Calculated properties

TlGaGe2Te2 [R3m] by PBE+D3(BJ) → lattice parameter a 4.164 angstrom, unit-cell parameter c 35.39 angstrom, mass density 6.323 g/cc, average nearest-neighbor distance 2.614 angstrom, average interlayer distance d 11.79 angstrom
alpha-Zr [P63/mmc], substitutional Hf (Hf_{Zr}), 1 of 36 replaced by rSCAN → DOS within ~0.4 eV of EF 0.963 states/eV per atom
GeSi5N8 [Pm], substitutional S on the N site (S_{N}) (site 6 of 8), 1 of 24 replaced by r2SCAN+rVV10 → calculated max. energy gap near EF 3.627 eV, calculated E_LUMO − E_HOMO 0.000 eV
ZrS2(010) surface [P21/c], film 9.5 angstroms in thickness by PBE0@PBE → calculated band gap 2.43 eV [measured: bulk ZrS2 (phase not stated): band gap 1.68 eV (indirect)]
CaAg4Bi2 [R-3m] by MACE-MPA-0 (machine-learned potential) → softest optical mode frequency at q = 0 (negative if unstable) 33.39 cm⁻¹
Al2TeSe, 2D sheet by PBE+D3 (remark: doubtful) → ionization energy 5.42 eV
K4SbP2 [Cmcm] by PET-MAD-S 1.6 (machine-learned potential) → E_form -0.50 eV per atom
MgZnO2 [P3m1], neutral Zn vacancy (V_{Zn}), (0001) biaxial strain ε = -1%, 36-atom cell, relative to the pure elements by WC (remark: doubtful: it includes the strain energy of another functional's geometry) → ΔEf 6.19 eV